Simulation summary

Vanadium (V, which isn't a vacancy) on Hf's site in HfO2 (space group Pca21) (with the pure elements as reservoirs) was studied in rev-vdW-DF2 with HSE06 band edges (remark: not checked against measurements), where its energy of defect formation with the Fermi level at the gap centre equals 4.44 eV and its most stable charge state with the Fermi level at midgap equals -1 e.